DFT results

Task: estimate the harmonic transition-state theory on r²SCAN+rVV10//rev-vdW-DF2 result for the elementary step Al(CH₃)₃* → Al(CH₃)₂* + CH₃* over the Al/Sc termination of Al₃Sc(111) after deposition of 16.4 Al atoms per nm² (slab cell with a surface area of 1.16 nm²) (remark: the same calculation in rev-vdW-DF2 missed its lab check on clean surfaces' barriers; the surface itself rearranges; the layer rearranges into a lower form than its reference; an adsorbed state may be short-lived; only an estimate, as no saddle converged).
Answer: 300 °C reverse rate constant per site at unit coverages, log10(k/s⁻¹) 10.6

Q: What does r²SCAN+rVV10 give for the reaction HfCp(NMe2)3 → Hf(C5H5)(NMe2)2* + NMe2* (HfCp(NMe2)3 = (cyclopentadienyl)tris(dimethylamido)hafnium) at a full inhibitor layer of hexafluoroacetylacetone (enol) (bound by Hhfac → C5HO2F6* + ½ H2; 2.7 per nm²) on bare Cu(111) (1.48 nm² cell) (remark: not checked against measurements; from a constrained structure, not a true saddle; the inhibitors move aside, over an unknown barrier)?
A: The transition-state energy referenced to the reactants at infinite separation is 1.99 eV, the Ea from the adsorbed state is 2.67 eV and the ΔETS, inhibited minus uninhibited surface, each at its best site is 2.76 eV.

Task: estimate the LAK on r²SCAN geometries result for bulk InAs (F-43m) in which 1.56% of the arsenic sites are occupied by germanium (impurity density 2.8×10²⁰ cm⁻³) (periodic doping, neutral charge state, lattice vectors held at pristine r2SCAN+rVV10 values, SOC off) (remark: not checked against measurements).
Answer: number of valence-band holes per acceptor 1

Task: estimate the DLPNO-CCSD(T)/CBS//B3LYP-D4 plus ωB97M-V/SMD solvation result for acid hydrolysis of the Si–N bond in SiH₂(NH₂)-NHSiH₃ (a cluster model of H-rich nitride or polysilazane) by H₃O⁺ in aqueous solution (associative attack at 1 molar etchant, with 3 more water molecules included explicitly) (remark: this method missed its lab check; probably overstates the barrier, as another protonated group would leave first; rough, as its top isn't a saddle; ωB97M-V's Si-N barriers are far below those from measured etch rates).
Answer: effective activation Gibbs energy at 25 °C (maximum rise above the lowest preceding minimum, reactants included) 26.8 kJ mol⁻¹ and log10 of the per-bond transition state theory rate in s⁻¹ at 25 °C in 1 M etchant 8.1

Q: What does DD-RSH-CAM give for Cᵢ in zinc-blende aluminum antimonide (remark: a lower state may be missing; spin-orbit coupling matters here, and is left out; a charge may not be stable; this method missed its lab check)?
A: The charge-state transition level (0/1-) referenced to the VBM is 1.02 eV, the charge-state transition level (0/1-) under the CBM is 0.77 eV, the charge-state transition level (1-/2-) referenced to the VBM is 1.18 eV and the charge-state transition level (1-/2-) under the CBM is 0.61 eV.

Task: estimate the LAK with a full core hole on r²SCAN geometries result for an O atom (neighbours Ga at 1.85 Å (which has 4 O), Zn at 2.04 Å (3 O), Zn at 2.05 Å (5 O), In at 2.14 Å (5 O)) in low-density amorphous InGaZnO₄ (5.53 g/cm³) (quenched, defect-free, sample ID 3, 1 eV broadening applied, energy calibrant: measured ZnO peak) (remark: not checked against measurements; a learned potential made the glass).
Answer: O K-edge XANES peak height (absolute cross section, peak 1 of 2) 1.31 Mb and oxygen K-edge photoabsorption cross section at peak 2 of 2 0.79 Mb

Q: What does r²SCAN+rVV10 give for the reaction O-H* + HfCp2Me2 → O-Hf(C5H5)Me2* + CpH (HfCp2Me2 = bis(cyclopentadienyl)dimethylhafnium) on amorphous HfO₂ with 6.7 OH/nm² (in-plane cell area 1.19 nm²) (remark: one patch of a glass that a learned potential made)?
A: The final-state (FS) bond length of the new Hf–O bond is 1.91 Å.

Q: What does rev-vdW-DF2 give for SiCl2F adsorbed on Si-terminated C49-TiSi2(021) (axes a < c < b)?
A: The net Bader charge of the adsorbate is -0.32 e, the adsorbate-induced work function change, one adsorbate per 1.36 nm² is 0.13 eV and the highest unscaled harmonic adsorbate frequency ω_max is 804 cm⁻¹.